{"compound": "Y2Sc3AlN6", "space_group": "C2/m", "system": "(010) surface, 4.9 Å film", "method": "r2SCAN", "electron affinity [eV]": 2.70}
{"compound": "rutile MgF2", "space_group": "P42/mnm", "system": "neutral F vacancy, under +1.5% of biaxial strain in the (001) plane, 24-atom cell, F-rich", "method": "PBE", "energy of formation [eV]": 6.79}
{"compound": "3R-NbS2", "space_group": "R3m", "experimental value": "a = 3.34, c = 17.86 Å, density = 4.4 g/cm³ (rhombohedral, 298 K)", "method": "r2SCAN+D3(BJ)", "lattice parameter along the a axis [Å]": 3.330, "unit-cell parameter c [Å]": 18.15, "density ρ [g/cm³]": 4.489, "mean NN distance [Å]": 2.470, "average spacing between neighboring layers [Å]": 6.049}
{"compound": "AuYSe2", "space_group": "P3m1", "method": "PET-OMat-S (machine-learned potential)", "average volume per atom [A^3/atom]": 28.0}
{"compound": "Al3GaTe2Se2", "system": "atomically thin sheet", "method": "r2SCAN", "remark": "doubtful", "electron affinity [eV]": 3.51}
{"compound": "Mn2Co21B6", "space_group": "Fm-3m", "system": "neutral Mn-on-Co antisite (12-fold site), 29-atom cell", "method": "PBEsol", "DOS within ~0.4 eV of EF [states/eV per atom]": 1.229, "spin polarization around the Fermi energy [%]": -25.75, "net μ_spin per cell [μB]": 28.51, "maximum local spin moment [μB]": 2.844}
{"compound": "Zr3C2", "space_group": "R-3c", "method": "RPBE", "DOS within ~0.4 eV of EF [states/eV per atom]": 0.603}
{"compound": "Ba2ZrNbO6", "space_group": "Fm-3m", "system": "Sb substituting for Nb (Sb(Nb)), 1 of 4 replaced", "method": "PBE", "DOS within ~0.4 eV of EF [states/eV per atom]": 0.145}
{"compound": "SnSi3CGe3", "space_group": "Amm2", "method": "MACE-MPA-0 (machine-learned potential)", "compression modulus [GPa]": 68}
{"compound": "In2GaAs2Sb", "space_group": "Imm2", "system": "(100)-oriented surface, thickness t = 8.6 Å", "method": "MACE-MPA-0 (machine-learned potential)", "surface energy per unit area [J/m2]": 0.44}
{"compound": "In2AlPAs2", "space_group": "Imm2", "method": "MACE-MPA-0 (machine-learned potential)", "ΔHf [eV/atom]": -0.33}
{"compound": "Cu2NiSn", "space_group": "P21/m", "system": "(010)-oriented surface, thickness t = 4.3 Å", "method": "r2SCAN", "DOS within ~0.2 eV of EF [states/eV per atom]": 0.602}